{"compound": "SnGeSi2O8", "space_group": "Pmmm", "method": "rigid-ion Morse (force field)", "lowest optical-branch frequency at the BZ center (negative for an imaginary mode) [cm⁻¹]": -141.4}
{"compound": "Ru2GaP", "space_group": "P2_1", "method": "MACE-MPA-0 (machine-learned potential)", "lowest optical-branch frequency at the BZ center (negative for an imaginary mode) [cm⁻¹]": 112.1}
{"compound": "Bi2Te3", "space_group": "R-3m", "system": "+1.2% biaxial strain in the (0001) plane", "method": "GFN1-xTB (tight binding)", "lowest optical-branch frequency at the BZ center (negative for an imaginary mode) [cm⁻¹]": 46.56}
{"compound": "GaInPSb", "space_group": "R3m", "system": "[0001] axis strained uniaxially by -1.6%", "method": "PBEsol", "lowest optical-branch frequency at the BZ center (negative for an imaginary mode) [cm⁻¹]": 43.52}
{"compound": "Mg3ZnN", "space_group": "Pm-3m", "method": "BLYP", "lowest optical-branch frequency at the BZ center (negative for an imaginary mode) [cm⁻¹]": 148.0}
{"compound": "TiWO5", "space_group": "I4mm", "method": "PET-OMAD-S+D3(BJ) (machine-learned potential)", "lowest optical-branch frequency at the BZ center (negative for an imaginary mode) [cm⁻¹]": -188.0}
{"compound": "Mn2FeSi", "space_group": "Fm-3m", "method": "PBE", "remark": "not the ground state", "lowest optical-branch frequency at the BZ center (negative for an imaginary mode) [cm⁻¹]": 250.4}
{"compound": "Si2GeSn", "space_group": "P-4m2", "system": "+1% (001) biaxial strain", "method": "revPBE", "lowest optical-branch frequency at the BZ center (negative for an imaginary mode) [cm⁻¹]": 82.71}
{"compound": "gallium nitride", "system": "under biaxial strain of +1.5% in the (0001) plane, other dimensions fixed", "method": "GFN1-xTB (tight binding)", "lowest optical-branch frequency at the BZ center (negative for an imaginary mode) [cm⁻¹]": 96.75}
{"compound": "WS2", "system": "sheet, -1% biaxial strain in its plane", "method": "PET-MAD-S 1.6 (machine-learned potential)", "lowest optical-branch frequency at the BZ center (negative for an imaginary mode) [cm⁻¹]": 262.8}
{"compound": "InGaAlP3", "space_group": "P3m1", "method": "PET-MAD-S 1.6+D3(BJ) (machine-learned potential)", "lowest optical-branch frequency at the BZ center (negative for an imaginary mode) [cm⁻¹]": 57.83}
{"compound": "fluorite-type strontium chloride", "system": "+2.25% shear, axes [110] and [001]", "method": "PBE", "lowest optical-branch frequency at the BZ center (negative for an imaginary mode) [cm⁻¹]": 121.7, "relative permittivity ε_r (electronic contribution, averaged over directions)": 2.884, "polarization-averaged long-wavelength refractive index": 1.698, "experimental value": "unstrained SrCl2 (Fm-3m): refractive index = 1.65 (at 589 nm); unstrained SrCl2 (fluorite, Fm-3m): electronic permittivity = 2.72"}
{"compound": "alpha-tantalum hemicarbide", "system": "-2% (0001) biaxial strain", "method": "PBEsol", "lowest optical-branch frequency at the BZ center (negative for an imaginary mode) [cm⁻¹]": 133.1}
{"compound": "WMo3S8", "space_group": "P-6m2", "method": "PET-OMAD-S+D3(BJ) (machine-learned potential)", "lowest optical-branch frequency at the BZ center (negative for an imaginary mode) [cm⁻¹]": 25.46}
{"compound": "SnSi5", "space_group": "P3m1", "method": "PBEsol", "lowest optical-branch frequency at the BZ center (negative for an imaginary mode) [cm⁻¹]": 65.64}
{"compound": "La2SbF2Cl", "space_group": "P4mm", "method": "PBE", "lowest optical-branch frequency at the BZ center (negative for an imaginary mode) [cm⁻¹]": 47.21}
{"compound": "chalcopyrite copper gallium diselenide", "space_group": "I-42d", "method": "PBE", "lowest optical-branch frequency at the BZ center (negative for an imaginary mode) [cm⁻¹]": 62.55}
{"compound": "KLaSn2O6", "space_group": "P4/mmm", "method": "SevenNet-l3i5 (machine-learned potential)", "lowest optical-branch frequency at the BZ center (negative for an imaginary mode) [cm⁻¹]": 38.69}
{"compound": "PbSnSSe", "space_group": "P4/mmm", "method": "PBE", "lowest optical-branch frequency at the BZ center (negative for an imaginary mode) [cm⁻¹]": -104.3}
{"compound": "cubic SrTiO3", "space_group": "Pm-3m", "method": "SevenNet-l3i5 (machine-learned potential)", "lowest optical-branch frequency at the BZ center (negative for an imaginary mode) [cm⁻¹]": -119.6}
{"compound": "Al2PSb", "space_group": "P3m1", "method": "PBEsol", "lowest optical-branch frequency at the BZ center (negative for an imaginary mode) [cm⁻¹]": 63.63}
{"compound": "SnGeO4", "space_group": "Cmmm", "system": "under biaxial strain of +3% in the (001) plane, other dimensions fixed", "method": "rigid-ion Morse (force field)", "lowest optical-branch frequency at the BZ center (negative for an imaginary mode) [cm⁻¹]": 151.2}
{"compound": "ZrSnSe4", "system": "ultrathin sheet, ε_biax = -2.4% in plane", "method": "PET-OMat-S (machine-learned potential)", "lowest optical-branch frequency at the BZ center (negative for an imaginary mode) [cm⁻¹]": 15.71}
{"compound": "Sn3Ge4Si3", "space_group": "Cm", "method": "PET-MAD-S 1.6 (machine-learned potential)", "lowest optical-branch frequency at the BZ center (negative for an imaginary mode) [cm⁻¹]": 35.35}